Computed values

Crystal & Symmetry & Case & Method & Remark & Density of states N(E) averaged over approximately E_F ± 0.2 eV [states/eV per atom] \\
\hline
Ni6GeSi & P4/mmm & -1% biaxial strain in the (001) plane & optB88-vdW & doubtful & 0.476 \\